Task: estimate the r²SCAN result for Ca2Ir3P [R-3m].
Answer: magnetization M 0.00 μ_B/atom

Task: estimate the r2SCAN+rVV10 result for PbBI5 [P4/n].
Answer: magnetization M 0.00 μ_B/atom

Q: What does r²SCAN give for Ag2AuI3 [#5]?
A: The magnetization M is 0.00 μ_B/atom.

Task: estimate the rev-vdW-DF2 result for Ti2WS8 [#6].
Answer: magnetization M 0.00 μ_B/atom

Task: estimate the r²SCAN result for ZrAu2 [I4/mmm] (remark: the magnetic order is undecided).
Answer: magnetization M 0.00 μ_B/atom

Task: estimate the r²SCAN result for SrIrSn2 [#63].
Answer: magnetization M 0.00 μ_B/atom

Task: estimate the rev-vdW-DF2 result for RbI3 [#69].
Answer: magnetization M 0.00 μ_B/atom

Task: estimate the r2SCAN+U result for CuCrO2 [#141].
Answer: magnetization M 0.00 μ_B/atom

Task: estimate the GGA-PBEsol result for BaCd2In2 [#139].
Answer: magnetization M 0.00 μ_B/atom

Q: What does r²SCAN give for Li2ZnSiS4 [#31]?
A: The magnetization M is 0.00 μ_B/atom.

Q: What does r2SCAN+rVV10 give for PdGe2Se2S2 [#10]?
A: The magnetization M is 0.00 μ_B/atom.

Task: estimate the r2SCAN+rVV10 result for InSiHSe4 [P2].
Answer: magnetization M 0.00 μ_B/atom

Q: What does r2SCAN+D4 give for Nb2O2Br3Cl [#1]?
A: The magnetization M is 0.00 μ_B/atom.

Q: What does r²SCAN give for Ac2AgGa7 [#115]?
A: The magnetization M is 0.00 μ_B/atom.

Q: What does r²SCAN give for Sc2CuBe3 [#166]?
A: The magnetization M is 0.00 μ_B/atom.

Task: estimate the r²SCAN result for ThCoB4 [#65].
Answer: magnetization M 0.00 μ_B/atom

Q: What does r²SCAN give for Na3LiPd2H9 [#164]?
A: The magnetization M is 0.00 μ_B/atom.

Task: estimate the optB86b-vdW result for Li3CuCl2 [P4/nmm].
Answer: magnetization M 0.00 μ_B/atom

Task: estimate the r2SCAN+rVV10 result for KNa7Be4I16 [#2].
Answer: magnetization M 0.00 μ_B/atom

Task: estimate the r²SCAN result for LaSbTe [#129].
Answer: magnetization M 0.00 μ_B/atom

Q: What does r2SCAN+rVV10 give for RaSnS2 [#12]?
A: The magnetization M is 0.00 μ_B/atom.

Task: estimate the r2SCAN+rVV10 result for cubic Laves phase ScCo2.
Answer: magnetization M 0.69 μ_B/atom

Q: What does r²SCAN give for TiNbSn [#62]?
A: The magnetization M is 0.00 μ_B/atom.

Task: estimate the r²SCAN result for SrAl2O4 [#82].
Answer: magnetization M 0.00 μ_B/atom

Q: What does r2SCAN+rVV10 give for NaBa4Nb3S12 [#1]?
A: The magnetization M is 0.00 μ_B/atom.

Task: estimate the r²SCAN result for CaZn2AsP [#10].
Answer: magnetization M 0.00 μ_B/atom

Task: estimate the r²SCAN result for Mg2IrH6 [Fm-3m].
Answer: magnetization M 0.00 μ_B/atom

Q: What does r²SCAN give for HoZnSbO [#129] (remark: 4f moments left out)?
A: The magnetization M is 0.00 μ_B/atom.

Task: estimate the HSE result for HgSc2O4 [#227].
Answer: magnetization M 0.00 μ_B/atom

Task: estimate the r²SCAN result for NaLiCd2Sb2 [#156].
Answer: magnetization M 0.00 μ_B/atom

Q: What does r²SCAN give for Ru4AlSi3 [R3]?
A: The magnetization M is 0.00 μ_B/atom.

Q: What does r2SCAN+rVV10 give for Tl3BaInI6 [#107]?
A: The magnetization M is 0.00 μ_B/atom.